compound  space group  theory  formation enthalpy [eV atom⁻¹]
NiLaKO3  C2/m  PBE+U  -2.3
Mo2TaGeSi5  Cm  MACE-MPA-0 (machine-learned potential)  -0.4